DFT results

Nb3VAu2 in C2/m by r2SCAN -> electronic density of states near the Fermi level (within about 0.4 eV) 0.686 states/eV per atom, energy relative to the Amm2 ordering 1.006 meV atom⁻¹
trigonal Ta2W4C3N3 in P3m1 by r²SCAN+D3(BJ)-ATM+SOC -> electronic density of states near the Fermi level (within about 0.4 eV) 0.222 states/eV per atom
Rh2Pt4In7Sn in Pm by SG4 -> electronic density of states near the Fermi level (within about 0.4 eV) 0.500 states/eV per atom
monoclinic V10NbW in P2/m by HSE06 -> electronic density of states near the Fermi level (within about 0.4 eV) 1.140 states/eV per atom
monoclinic Sc3Ti3P2As3Sb in Cm by r2SCAN -> electronic density of states near the Fermi level (within about 0.4 eV) 0.424 states/eV per atom
tetragonal MnPd in P4/mmm by HSE06 -> electronic density of states near the Fermi level (within about 0.4 eV) 0.251 states/eV per atom, maximum local spin moment 4.373 Bohr magnetons [expt.: MnPd (CuAuI type, P4/mmm): ordered moment = 4.4 μB (for Mn, 298 K, neutron diffraction)]
trigonal Ba3Nb2HfO9 in P-3m1 by HSE06 -> electronic density of states near the Fermi level (within about 0.4 eV) 0.206 states/eV per atom
orthorhombic VMoWReSe8 in Pmm2 by r²SCAN+D3(BJ) -> electronic density of states near the Fermi level (within about 0.4 eV) 0.421 states/eV per atom
orthorhombic SrMn2N3 in Cmcm, using the BaMn2N3 cell parameters by PBEsol -> electronic density of states near the Fermi level (within about 0.4 eV) 0.571 states/eV per atom
rhombohedral Hf3Co8Au in R3m by rMS-RPBEl -> electronic density of states near the Fermi level (within about 0.4 eV) 0.884 states/eV per atom, DOS spin polarization near EF -37.99 %, maximum local spin moment 1.384 Bohr magnetons
tetragonal YRu4Sn6 in I-42m by revTPSS -> electronic density of states near the Fermi level (within about 0.4 eV) 0.582 states/eV per atom
trigonal ordered Hf0.5Zr0.5Cr2 in P-3m1 by HSE06 -> electronic density of states near the Fermi level (within about 0.4 eV) 0.546 states/eV per atom
tetragonal Ni6CuAgGa4 in I4/mmm by BEEF-vdW -> electronic density of states near the Fermi level (within about 0.4 eV) 0.522 states/eV per atom
orthorhombic Y3Ni4Ge4 in Immm by PBEsol -> electronic density of states near the Fermi level (within about 0.4 eV) 0.604 states/eV per atom
orthorhombic Ag2ZnAlTe4 in Ama2 by PBEsol -> electronic density of states near the Fermi level (within about 0.4 eV) 0.322 states/eV per atom, energy relative to the I-4 ordering 9.567 meV atom⁻¹
Fe14AlSn in Cmmm, +2% biaxial strain in the (010) plane by r2SCAN -> electronic density of states near the Fermi level (within about 0.4 eV) 0.660 states/eV per atom, DOS spin polarization near EF -49.91 %, maximum local spin moment 2.930 Bohr magnetons, strain-induced change in total energy 8.334 meV atom⁻¹, avg. in-plane stress (+ = tension) 5.311 GPa